Simulation summary

Q: What does OFR2 give for Ti_Ta (site 1 of 2) in Mo3Ta4 (R-3m) (sublattice concentration 1/16)?
A: The density of states within about 0.4 eV of the Fermi energy is 0.847 states/eV per atom.

Q: What does DFT (LDA) give for PtSr2NSb (P4/mmm)?
A: The density of states within about 0.4 eV of the Fermi energy is 0.316 states/eV per atom.

Task: estimate the DFT-PBEsol result for Cu_Sn in ilmenite SnCdO3 (R-3) (sublattice concentration 1/8).
Answer: net spin magnetic moment per cell 1 μ_B and largest atomic spin magnetic moment 0.441 μ_B

Task: estimate the BEEF-vdW result for the Pt2Mg3Ba2(110) surface (C2/m) (4.0 Å thick).
Answer: density of states within about 0.2 eV of the Fermi energy 0.637 states/eV per atom